Simulation summary

[PET-OMat-S (machine-learned potential)] Ga3CuSc2 in #156: lowest ω_opt(Γ) (< 0 if imaginary) = 116.0 cm^-1
[PBEsol] Sb3Se2 in #166, -1.2% biaxial strain parallel to (0001): lowest ω_opt(Γ) (< 0 if imaginary) = 43.21 cm^-1
[HISS] L12 Rh3Nb, -1% biaxial strain parallel to (111): lowest ω_opt(Γ) (< 0 if imaginary) = 153.8 cm^-1
[MACE-MPA-0 (machine-learned potential)] ordered Mg0.5Hg0.5SnP2 in #82, uniaxially strained by -1.6% along [001]: lowest ω_opt(Γ) (< 0 if imaginary) = 43.49 cm^-1
[r2SCAN] EuLiSF in P4/nmm: lowest ω_opt(Γ) (< 0 if imaginary) = 82.45 cm^-1
[r2SCAN] SnCdSiO5 in #15: lowest ω_opt(Γ) (< 0 if imaginary) = 12.95 cm^-1
[r2SCAN] K2H2S in #15: lowest ω_opt(Γ) (< 0 if imaginary) = 47.90 cm^-1
[HSE06] PdPt3 in #139, under biaxial strain of +3% in the (001) plane, other dimensions fixed: lowest ω_opt(Γ) (< 0 if imaginary) = -26.87 cm^-1
[PBEsol] MgRbH2F in #123, uniaxially strained by +2.25% along [110]: lowest ω_opt(Γ) (< 0 if imaginary) = 143.4 cm^-1, mean electronic dielectric constant ε∞ = 3.116, directionally averaged long-wavelength refractive index = 1.765
[PBEsol] Ge8SiC in #44, -2.4% biaxial strain parallel to (001): lowest ω_opt(Γ) (< 0 if imaginary) = 55.58 cm^-1
[r2SCAN] NiRh2Hf in #123: lowest ω_opt(Γ) (< 0 if imaginary) = 135.0 cm^-1
[HSE06] ScBa2O3 in #71: lowest ω_opt(Γ) (< 0 if imaginary) = 81.29 cm^-1
[HSE06] PdIn in #194, fixed InCu cell: lowest ω_opt(Γ) (< 0 if imaginary) = 83.95 cm^-1
[PET-MAD-S 1.6 (machine-learned potential)] Ga5N2P3 in #160: lowest ω_opt(Γ) (< 0 if imaginary) = 62.98 cm^-1
[r2SCAN] ordered Ga2.5Al0.5NP2 in #156, under biaxial strain of +1.6% in the (11-20) plane, other dimensions fixed: lowest ω_opt(Γ) (< 0 if imaginary) = 53.28 cm^-1
[PET-MAD-S 1.6 (machine-learned potential)] AuRb4Cl3 in #221: lowest ω_opt(Γ) (< 0 if imaginary) = 30.85 cm^-1